We ran DFT-HSE06 on a (110) slab of RuZn4 [I4/m] (13.2 Å thick layer) and found that its WF is 3.33 eV. We ran DFT-HSE06 on Zr2CoS4 [Cm] and found that its largest local spin magnetic moment μ_spin is 1.660 μ_B. We ran SOGGA on a substitutional Mg impurity at the Au site in Ba3Au2Zn2As4 [P-3m1] (substituted fraction x = 1/6) (remark: doubtful: it includes the strain energy of another functional's geometry) and found that its substitution energy is 0.76 eV. We ran PET-OMat-S (machine-learned potential) on CoTi2Si2 [P4/mbm] and found that its elastic stiffness coefficient c44 is 128.7 GPa, its Hill-averaged Poisson ratio is 0.239, its polycrystalline P-wave velocity is 7.715 km/s, its transverse elastic wave velocity in the polycrystal is 4.521 km/s and its Debye temperature from elastic constants is 621.5 K. When MnPd [P4/mmm] is calculated with BEEF-vdW (remark: not the ground state), the electronic DOS in a window of about ±0.4 eV centered on the Fermi energy is 0.529 states/eV per atom, the spin polarization around the Fermi energy is -49.73 %, the largest local spin magnetic moment μ_spin is 3.905 μ_B, the MCA energy (positive for easy-axis anisotropy) is 0.001 meV per atom, the uniaxial magnetocrystalline anisotropy constant Ku (positive for easy axis) is 0.006 MJ/m³ and the atomic orbital magnetic moment (most magnetic element) is 0.009 μ_B. As measured, MnPd (CuAuI type, P4/mmm) has an ordered moment of 4.4 μB (for Mn, 298 K, neutron diffraction). When the (110) surface of V5W4Cr [P4/mmm] (6.4 Å film) is calculated with HSE12s, the WF is 5.01 eV. When a substitutional Zn impurity at the In site (next to 3 Pd, 2 Pt and 6 Ti) in Ti2PtPdIn2 [P-6m2] (substituted fraction x = 1/12) is calculated with r2SCAN+SOC (remark: doubtful: it includes the strain energy of another functional's geometry), the substitution energy is 0.03 eV. We ran DFT (LDA) on Fe2Ni5 [C2/c] and found that its net magnetization is 1.20 μB/atom. We ran DFT-HSE06 on Nb2AsP [C2] and found that its calculated widest gap in the density of states around EF is 0.297 eV. We ran DFT-PBEsol on AuBi2Sb [R-3m] and found that its wavenumber of the lowest-lying optical phonon at the Brillouin zone centre (negative if imaginary) is 70.41 1/cm. We ran DFT-r2SCAN on a neutral Au-on-Pd antisite in Pd6AuSn12 [R-3] (38-atom cell, from the pure elements) and found that its ΔEf is 0.69 eV. We ran DFT-PBEsol on Ag7AuSn [Imm2] and found that its cell volume per atom is 17.3 Å^3/atom. We ran MS2 on a neutral Ca-on-Pt antisite in Ca2Pt2Pd2P3 [I-4m2] (36-atom cell) and found that its electronic DOS in a window of about ±0.4 eV centered on the Fermi energy is 0.348 states/eV per atom. When MgAl2S2Se2 [P1] is calculated with mBJ (remark: doubtful), the harmonic average of the effective mass of holes over crystal directions is 2.086 m_0. When Ba2HgAsBi [Cmc21] is calculated with SevenNet-l3i5+D3(BJ) (machine-learned potential) (remark: without LO-TO splitting), the highest Γ-point phonon frequency is 139 1/cm. We ran DFT-r2SCAN on a (110) film of MnFeAl2 (about 8 Å thick, with Ti for the outermost Al) (remark: doubtful) and found that its electronic DOS in a window of about ±0.2 eV centered on the Fermi energy is 0.824 states/eV per atom, its spin polarization around the Fermi energy is -36.15 % and its largest local spin magnetic moment μ_spin is 3.319 μ_B. When a neutral missing Sc atom (site 2 of 3) in Y2Sc3InN6 [C2] (pure-element reservoirs, 36-atom supercell) is calculated with DFT-r2SCAN, the ΔEf is 9.66 eV. When a (11-20) slab of Hf3C2 [R-3m] (6.5 Å thick layer) is calculated with DFT-r2SCAN, the electronic DOS in a window of about ±0.2 eV centered on the Fermi energy is 0.632 states/eV per atom. When a substitutional Ru impurity at the vanadium site in VRh [P4/mmm] (substituted fraction x = 1/16) is calculated with DFT-r2SCAN, the unit-cell parameter a is 2.712 Å, the lattice parameter c is 3.653 Å, the average distance from the dopant site to its 12 nearest neighbors is 2.646 Å and the volume change per atom is 0.231 %. We ran DFT-r2SCAN on Fe6AlSi5 [Immm] (remark: doubtful: it includes the strain energy of another functional's geometry) and found that its enthalpy of formation is -0.31 eV atom⁻¹. When a neutral missing Ti atom (site 1 of 2) in HfZrTi2Si8 [Pmm2] (48-atom supercell) is calculated with r2SCAN-L, the electronic DOS in a window of about ±0.4 eV centered on the Fermi energy is 0.252 states/eV per atom. We ran PET-OMat-S (machine-learned potential) on Zr6Co6LiNi2 [Immm] and found that its bulk modulus B0 is 134 GPa. We ran DFT-PBEsol on a (010)-oriented film of barium magnesium fluoride (~7 Å thick, outermost F replaced by H) and found that its electron affinity (EA) is 2.23 eV. We ran r2SCAN+D3(BJ) on a 2D form of WMo4S4Se6 [Cm] (1L) (remark: doubtful) and found that its ionisation energy is 5.86 eV.